Calculated properties

| crystal | space group | system | method | remark | result |
|---|---|---|---|---|---|
| Mo$_3$Co$_4$Sn$_2$ | P$\bar{3}$m1, #164 | sheared by +3.38% between the [1$\bar{1}$00] and [0001] axes | WC | - | calculated band gap 0.00 eV |
| Hf$_3$Sb$_4$ | I4/mmm, #139 | - | vdW-DF3-opt1 | doubtful: it includes the strain energy of another functional's geometry | energy of formation -0.43 eV/atom |
| CdZr$_3$S | Cmcm, #63 | - | DFT-HSE06 | - | calculated band gap 0.00 eV |
| CaV$_2$O$_4$ | Cmcm, #63 | - | DFT-HSE06 | not the ground state; doubtful | energy of formation -2.55 eV/atom |